r²SCAN with spin–orbit coupling predicts that electrons in C4H14CaN2O7 [P-1] has a S (300 K, doping 1e+18 cm⁻³) of -662 μV K⁻¹, a S (300 K, doping 1e+19 cm⁻³) of -464 μV K⁻¹, a S (300 K, doping 1e+20 cm⁻³) of -266 μV K⁻¹ and a S (300 K, doping 1e+21 cm⁻³) of -72 μV K⁻¹.

r²SCAN with spin–orbit coupling gives electron carriers in Li2C2O4 [P21/c] a S (300 K, doping 1e+18 cm⁻³) of -715 μV K⁻¹, a S (300 K, doping 1e+19 cm⁻³) of -517 μV K⁻¹, a S (300 K, doping 1e+20 cm⁻³) of -318 μV K⁻¹ and a S (300 K, doping 1e+21 cm⁻³) of -125 μV K⁻¹.